Calculated properties

[r2SCAN+rVV10] silicon (100) surface in the 2×1 reconstruction with one fluorine atom bonded to each dimer atom, surface Si atom (bonded to 3 Si, and to N of the adsorbate; 1.4 Å below the adsorbate-free surface's top heavy atom) beside reacted Ti(NMe2)4 (split into C6H18FN3Ti (with F from the slab, with no bond to the surface) and C2H6N (on Si)), surface coverage 0.85 nm⁻² (remark: other products may be lower): shortest bond length Si-Si = 2.36 Å, longest bond length Si-Si = 2.49 Å, bond length Si-N (to the adsorbate) = 1.72 Å